First-principles data

## Ba2ZnWO6 (Fm-3m)
SevenNet-l3i5 (machine-learned potential) results
longitudinal sound speed in the polycrystalline material: 4.983 km/s
isotropic aggregate V_S: 2.463 km/s
Debye temperature derived from elastic moduli: 340.9 K

## CaCrRh2 (P4/mmm)
DFT (r2SCAN) results
longitudinal sound speed in the polycrystalline material: 4.856 km/s
isotropic aggregate V_S: 2.488 km/s
Debye temperature derived from elastic moduli: 326.3 K

## PtSbSe (No. 156)
DFT-PBEsol results
longitudinal sound speed in the polycrystalline material: 3.004 km/s
isotropic aggregate V_S: 1.266 km/s
Debye temperature derived from elastic moduli: 153.7 K

## CoTiF6 (cobalt titanium fluoride) (No. 225)
MACE-MPA-0 (machine-learned potential) results
longitudinal sound speed in the polycrystalline material: 6.322 km/s
isotropic aggregate V_S: 3.077 km/s
Debye temperature derived from elastic moduli: 415.2 K

## Ca2Fe2Cu (Immm)
DFT-PBEsol results
remark: not the ground state
longitudinal sound speed in the polycrystalline material: 4.630 km/s
isotropic aggregate V_S: 2.678 km/s
Debye temperature derived from elastic moduli: 330.9 K

## Fe3Au8 intermetallic (No. 12), in the Fe3Pd8 lattice
DFT (r2SCAN) results
longitudinal sound speed in the polycrystalline material: 4.545 km/s
isotropic aggregate V_S: 1.838 km/s
Debye temperature derived from elastic moduli: 255.0 K

## Nb6MnMg (Pm-3), on the lattice of Nb6MnAl
DFT (r2SCAN) results
longitudinal sound speed in the polycrystalline material: 5.715 km/s
isotropic aggregate V_S: 2.639 km/s
Debye temperature derived from elastic moduli: 345.7 K

## Mo4NiGaS8 (molybdenum nickel gallium sulfide) (No. 216), in the Cr4NiGaS8 lattice
MACE-MPA-0 (machine-learned potential) results
longitudinal sound speed in the polycrystalline material: 5.974 km/s
isotropic aggregate V_S: 3.063 km/s
Debye temperature derived from elastic moduli: 393.4 K

## BaTiO3 (barium titanate) (No. 221), at a pressure of 12 GPa
rigid-ion Morse (force field) results
longitudinal sound speed in the polycrystalline material: 7.501 km/s
isotropic aggregate V_S: 4.109 km/s
Debye temperature derived from elastic moduli: 595.2 K
experiment: BaTiO3 (P4mm) at ambient pressure: longitudinal speed of sound 5470 m/s, or 5.47 km/s (298 K, poled ceramic, along poling axis, constant D (piezoelectrically stiffened)), transverse speed of sound 3160 m/s (298 K, poled ceramic, constant D (piezoelectrically stiffened))

## Nb4GaTe8 (niobium gallium telluride) (No. 216)
MACE-MPA-0 (machine-learned potential) results
longitudinal sound speed in the polycrystalline material: 3.647 km/s
isotropic aggregate V_S: 1.970 km/s
Debye temperature derived from elastic moduli: 216.5 K

## V6GaRh intermetallic (No. 200)
MACE-MPA-0 (machine-learned potential) results
longitudinal sound speed in the polycrystalline material: 5.817 km/s
isotropic aggregate V_S: 2.997 km/s
Debye temperature derived from elastic moduli: 419.1 K

## LiErNiSn (F-43m)
PET-OMat-S (machine-learned potential) results
longitudinal sound speed in the polycrystalline material: 4.362 km/s
isotropic aggregate V_S: 2.609 km/s
Debye temperature derived from elastic moduli: 332.9 K

## MnRu4Pb3 (I4/mmm)
DFT (r2SCAN) results
longitudinal sound speed in the polycrystalline material: 4.200 km/s
isotropic aggregate V_S: 1.974 km/s
Debye temperature derived from elastic moduli: 257.3 K

## MnFe5Co6 intermetallic (No. 65)
DFT-PBEsol results
remark: doubtful
longitudinal sound speed in the polycrystalline material: 5.416 km/s
isotropic aggregate V_S: 3.353 km/s
Debye temperature derived from elastic moduli: 502.1 K

## TiRuRhIn intermetallic (No. 216)
PET-OMat-S (machine-learned potential) results
longitudinal sound speed in the polycrystalline material: 5.492 km/s
isotropic aggregate V_S: 2.908 km/s
Debye temperature derived from elastic moduli: 386.3 K

## CMn2 (No. 164)
DFT (r2SCAN) results
longitudinal sound speed in the polycrystalline material: 5.926 km/s
isotropic aggregate V_S: 3.620 km/s
Debye temperature derived from elastic moduli: 545.1 K

## Ir7Ga intermetallic (No. 225)
PET-MAD-S 1.6 (machine-learned potential) results
longitudinal sound speed in the polycrystalline material: 4.808 km/s
isotropic aggregate V_S: 2.747 km/s
Debye temperature derived from elastic moduli: 375.5 K

## MoC (molybdenum monocarbide) (No. 216)
DFT (r2SCAN) results
longitudinal sound speed in the polycrystalline material: 6.532 km/s
isotropic aggregate V_S: 2.296 km/s
Debye temperature derived from elastic moduli: 332.3 K
experiment: MoC (phase not stated): Debye temperature 620 K

## RbCdCl3 (rubidium cadmium chloride) (No. 221), in the RbMnCl3 lattice
MACE-MPA-0 (machine-learned potential) results
longitudinal sound speed in the polycrystalline material: 4.386 km/s
isotropic aggregate V_S: 2.131 km/s
Debye temperature derived from elastic moduli: 239.7 K

## MnFe2Si3 (manganese iron silicide) (No. 65)
DFT (r2SCAN) results
longitudinal sound speed in the polycrystalline material: 7.675 km/s
isotropic aggregate V_S: 4.482 km/s
Debye temperature derived from elastic moduli: 625.9 K

## Hf6GeSi (No. 200)
PET-OMAD-S (machine-learned potential) results
longitudinal sound speed in the polycrystalline material: 3.815 km/s
isotropic aggregate V_S: 2.035 km/s
Debye temperature derived from elastic moduli: 252.7 K

## HfMnRhGe (F-43m)
DFT (LDA) results
longitudinal sound speed in the polycrystalline material: 5.299 km/s
isotropic aggregate V_S: 2.695 km/s
Debye temperature derived from elastic moduli: 374.3 K

## Rb3SbTe4 (No. 217)
MACE-MPA-0 (machine-learned potential) results
longitudinal sound speed in the polycrystalline material: 1.827 km/s
isotropic aggregate V_S: 0.859 km/s
Debye temperature derived from elastic moduli: 80.68 K

## ScMnPb intermetallic (No. 129)
DFT-PBEsol results
longitudinal sound speed in the polycrystalline material: 3.915 km/s
isotropic aggregate V_S: 2.031 km/s
Debye temperature derived from elastic moduli: 250.7 K